Simulation summary

r²SCAN run on CuO in No. 66 finished: crystal density = 6.77 g/cm3, energy above the convex hull of competing phases = 98 meV atom⁻¹, cohesive energy = 4.04 eV atom⁻¹ [experiment: CuO (C2/c): cohesive energy 741 kJ/mol (heats of formation); CuO (tenorite, C2/c): density 6.4 g/cm³]
r²SCAN+U run on NaCaCoF6 in No. 150 finished: ΔH_f = -3.1 eV atom⁻¹
r²SCAN+U run on Sr2LaCo3O8 in No. 57 finished: incompressibility = 140 GPa
r²SCAN+rVV10 run on TiWO5 in P21/c finished: average volume per atom = 11 A^3/atom
r²SCAN run on Zr2Zn2Sn in No. 162 finished: crystal density = 7.53 g/cm3, energy above the convex hull of competing phases = 71 meV atom⁻¹, cohesive energy = 3.93 eV atom⁻¹, density of states at the Fermi level = 0.49 per eV per atom
r²SCAN+DMFT at 600 K with a fixed double counting run on CrB-type YCo, double counting: fixed, bands: r2scan, kelvin: 600 finished: DMFT magnetic-ion character of the band-edge states (lesser of the two edge values, 0 if there is no gap or a broad band defines it) = 0.00 %
r²SCAN+U run on Sr4NiO5 in No. 82 finished: calculated E_g (direct) = 2.91 eV
the RPA on formation and cohesion (on r²SCAN's orbitals) run on BaSb2O6 in No. 162 finished: formation energy E_f at the RPA level = -2.09 eV atom⁻¹, RPA cohesive energy = 4.54 eV atom⁻¹